DFT-r2SCAN run on Pca2₁ HfO2 with 3.12% Al on cation sites and 1.56% H on anion sites, zero stress, single Hf31AlO63H SQS, single domain, axis 1 ∥ long axis, axis 3 ∥ P (fluorite reference) (remark: not checked against measurements) finished: C11 = 366 GPa, C22 = 405 GPa, C33 = 399 GPa, C23 = 130 GPa, C13 = 105 GPa, C12 = 138 GPa
DFT-HSE06 run on wurtzite GaN with 12.5% Mg and 4.17% W on the cation sublattice, unstressed single-domain crystal, disorder represented by a single Ga40Mg6W2N48 quasirandom cell (remark: not checked against measurements) finished: C11 = 323 GPa, C12 = 125 GPa, C13 = 95 GPa, C33 = 323 GPa, C44 = 89 GPa
DFT-PBEsol run on polar orthorhombic (Pca21) HfO2 with Sc on 6.25% of the cation sites and V on 6.25% of the cation sites, stress-free, one quasi-random Hf28Sc2V2O64 cell, single domain, axis 1 the long one and 3 along the polarization as counted from fluorite (remark: not checked against measurements) finished: C11 = 292 GPa, C22 = 355 GPa, C33 = 353 GPa, C23 = 109 GPa, C13 = 77 GPa, C12 = 104 GPa
DFT (LDA) run on wurtzite ZnS with Ca on 4.17% of the cation sites, stress-free, one quasi-random Zn46Ca2S48 cell, single domain (remark: not checked against measurements) finished: C11 = 128 GPa, C12 = 64 GPa, C13 = 54 GPa, C33 = 143 GPa, C44 = 28 GPa
r2SCAN+rVV10 run on polar Pca2₁ phase of Hf0.5Zr0.5O2 with 6.25 cat.% Sc and 6.25 cat.% P, zero stress, single Hf14Zr14Sc2P2O64 SQS, single domain, axis 1 ∥ long axis, axis 3 ∥ P (fluorite reference) (remark: not checked against measurements; linear only in small strains) finished: C11 = 342 GPa, C22 = 351 GPa, C33 = 345 GPa, C23 = 134 GPa, C13 = 109 GPa, C12 = 139 GPa
DFT-r2SCAN run on lutetium-doped HfO2 in the polar Pca2_1 phase, Lu on 6.25% of cation sites with compensating V_O on 1.56% of O sites, single-domain (111) epitaxial film at -2% in-plane biaxial strain, single Hf30Lu2O63 SQS, 1 ∥ long axis, 3 ∥ polarization defined relative to the fluorite phase (remark: not checked against measurements) finished: C11 = 421 GPa, C22 = 417 GPa, C33 = 414 GPa, C23 = 144 GPa, C13 = 138 GPa, C12 = 175 GPa
DFT-HSE06 run on Ga-substituted wurtzite ZnO (cation-site fraction 12.5%) with compensating cation vacancies (cation-site fraction 6.25%), unstressed single-domain crystal, disorder represented by a single Zn39Ga6O48 quasirandom cell (remark: not checked against measurements) finished: C11 = 186 GPa, C12 = 102 GPa, C13 = 85 GPa, C33 = 181 GPa, C44 = 42 GPa
DFT-HSE06 run on polar orthorhombic (Pca21) Hf0.25Zr0.75O2 with Ti on 3.12% of the cation sites, stress-free, one quasi-random Zr24Hf7TiO64 cell, single domain, axis 1 the long one and 3 along the polarization as counted from fluorite (remark: not checked against measurements) finished: C11 = 321 GPa, C22 = 397 GPa, C33 = 392 GPa, C23 = 123 GPa, C13 = 84 GPa, C12 = 117 GPa
DFT-PBEsol run on polar orthorhombic (Pca21) Hf0.5Zr0.5O2 with Ho on 18.8% of the cation sites and compensating vacancies on 4.69% of the O sites, stress-free, one quasi-random Hf13Zr13Ho6O61 cell, single domain, axis 1 the long one and 3 along the polarization as counted from fluorite (remark: not checked against measurements; the polar phase is strongly distorted; a more distorted form of the stress-free polar phase is lower) finished: C11 = 300 GPa, C22 = 372 GPa, C33 = 355 GPa, C23 = 129 GPa, C13 = 95 GPa, C12 = 130 GPa
DFT (LDA) run on polar Pca2₁ phase of ZrO2 with 6.25 cat.% Sc and 3.12 cat.% W, zero stress, single Zr29Sc2WO64 SQS, single domain, axis 1 ∥ long axis, axis 3 ∥ P (fluorite reference) (remark: not checked against measurements) finished: C11 = 387 GPa, C22 = 386 GPa, C33 = 368 GPa, C23 = 130 GPa, C13 = 122 GPa, C12 = 158 GPa
DFT-PBEsol run on polar Pca2₁ phase of Hf0.5Zr0.5O2 with 3.12 cat.% Ba and 3.12 cat.% W, zero stress, single Hf15Zr15BaWO64 SQS, single domain, axis 1 ∥ long axis, axis 3 ∥ P (fluorite reference) (remark: not checked against measurements) finished: C11 = 313 GPa, C22 = 361 GPa, C33 = 340 GPa, C23 = 126 GPa, C13 = 95 GPa, C12 = 129 GPa
DFT-HSE06 run on polar orthorhombic (Pca21) HfO2 with Y on 3.12% of the cation sites and P on 3.12% of the cation sites, stress-free, one quasi-random Hf30YPO64 cell, single domain, axis 1 the long one and 3 along the polarization as counted from fluorite (remark: not checked against measurements) finished: C11 = 327 GPa, C22 = 379 GPa, C33 = 376 GPa, C23 = 132 GPa, C13 = 100 GPa, C12 = 124 GPa
DFT-r2SCAN run on wurtzite AlN with 2.08% of the anions replaced by As, monodomain state, Al48N47As cell at its equilibrium lattice parameters (remark: not checked against measurements) finished: C11 = 394 GPa, C12 = 135 GPa, C13 = 103 GPa, C33 = 372 GPa, C44 = 119 GPa
DFT-r2SCAN run on wurtzite BeO with Zn on 25% of the cation sites, stress-free, one quasi-random Be36Zn12O48 cell, single domain (remark: not checked against measurements) finished: C11 = 352 GPa, C12 = 131 GPa, C13 = 110 GPa, C33 = 376 GPa, C44 = 102 GPa
DFT-PBEsol run on wurtzite ZnO with S on 8.33% of the anion sites, stress-free, Zn48O44S4 cell, single domain (remark: not checked against measurements) finished: C11 = 191 GPa, C12 = 114 GPa, C13 = 102 GPa, C33 = 210 GPa, C44 = 35 GPa
r2SCAN+rVV10 run on Ge-substituted wurtzite Zn0.67Mg0.33O (cation-site fraction 4.17%) with compensating cation vacancies (cation-site fraction 4.17%), unstressed single-domain crystal, disorder represented by a single Zn28Mg16Ge2O48 quasirandom cell (remark: not checked against measurements) finished: C11 = 185 GPa, C12 = 109 GPa, C13 = 91 GPa, C33 = 152 GPa, C44 = 41 GPa
DFT-PBEsol run on Ti-doped polar orthorhombic Hf0.5Zr0.5O2 (Pca2₁) with Ti on 12.5% of cation sites, single-domain (001) epitaxial film at -2% in-plane biaxial strain, single Hf14Zr14Ti4O64 SQS, 1 ∥ long axis, 3 ∥ polarization defined relative to the fluorite phase (remark: not checked against measurements) finished: C11 = 429 GPa, C22 = 387 GPa, C33 = 397 GPa, C23 = 145 GPa, C13 = 129 GPa, C12 = 186 GPa
DFT-PBEsol run on polar Pca2₁ phase of Hf0.5Zr0.5O2 with 6.25 cat.% Sr and 6.25 cat.% W, zero stress, single Hf14Zr14Sr2W2O64 SQS, single domain, axis 1 ∥ long axis, axis 3 ∥ P (fluorite reference) (remark: not checked against measurements) finished: C11 = 319 GPa, C22 = 355 GPa, C33 = 345 GPa, C23 = 122 GPa, C13 = 104 GPa, C12 = 128 GPa
r2SCAN+rVV10 run on yttrium-doped Hf0.25Zr0.75O2 in the polar Pca2_1 phase, Y on 6.25% of cation sites with compensating V_O on 1.56% of O sites, zero stress, single Zr23Hf7Y2O63 SQS, single domain, axis 1 ∥ long axis, axis 3 ∥ P (fluorite reference) (remark: not checked against measurements) finished: C11 = 366 GPa, C22 = 378 GPa, C33 = 373 GPa, C23 = 125 GPa, C13 = 114 GPa, C12 = 147 GPa